DFT results

MgSc2Br6 (space group C2/m), 2D sheet, 3 layers; rVV10; work function Φ: 3.9 eV
Ca3Pd2Au (space group P4/mmm), (110) face, 7.4 Å film; DFT-HSE06; work function Φ: 3.1 eV
LaAu3Al3, (100)-oriented slab, about 9 Å thick (on the ordered crystal's own axes); HISS; work function Φ: 4.1 eV
Sc3Ru3BP2 (space group P-62m), (10-10) face, 16.9 Å film; DFT-HSE06; work function Φ: 3.5 eV